Crystal & Space group & Functional & Lowest optical-branch frequency at the BZ center (negative for an imaginary mode) [cm⁻¹] \\
\hline
FeNiPt₂ & P1̄ & PET-OMat-S (machine-learned potential) & 77.52 \\
Na₄KI₅ & R3̄m & SevenNet-0 (machine-learned potential) & 25.86 \\
InGeTe2 & P4/mmm & SevenNet-0 (machine-learned potential) & -66.26 \\
Al₄SSe₅ & C2/m & PET-OMAD-S (machine-learned potential) & -79.69 \\
Ta₂W₅ & R3̄m & DFT-PBEsol & 135.7 \\
CoAl₅ & P6̄2m & SevenNet-0 (machine-learned potential) & 132.2 \\
TiO3 & Cmcm & rev-vdW-DF2 & 139.3 \\
Ba₂SrCoSe₆ & Fm3̄m & PET-OMat-S (machine-learned potential) & -40.34 \\